{"formula": "AgAlLi2", "sg": "#216", "xc": "r2SCAN", "electron-phonon coupling constant λ": 0.371, "electrons' mean free path at 300 K [nm]": 13.67}
{"formula": "Ti2TaAl9", "sg": "Fmmm", "xc": "r2SCAN", "electron-phonon coupling constant λ": 0.151, "electrons' mean free path at 300 K [nm]": 16.38}